First-principles data

r²SCAN ΔSCF run on InGaZnO4 (IGZO) in P2/m, Mg_Zn-H_i associate, Ga and Zn ordered in rows, charge +1, atom: Mg with 5 O at 1.94 to 2.16 Å, part of the defect (remark: such values missed their lab check, which had only other elements; the frozen core may make Mg's shifts 10 to 20% too large) finished: Mg 2p BE shift referenced to the magnesium-on-zinc defect with charge 0 = 0.65 eV, initial-state Mg 2p binding-energy shift with respect to the Mg_Zn defect with charge 0 = 0.64 eV, core-hole screening contribution to the Mg 2p binding-energy shift with respect to substitutional Mg_Zn with charge 0 = 0.01 eV